First-principles data

When substitutional silicon on the boron site next to substitutional oxygen on the nitrogen site in hexagonal boron nitride (at the measured lattice, charge -2) is calculated with r2SCAN meta-GGA (remark: such values missed their lab check, which had only other elements), the B 1s XPS binding energy shift from the pristine host (initial-state approximation, one atom 3.3 Å away from the defect center) is -1.27 eV.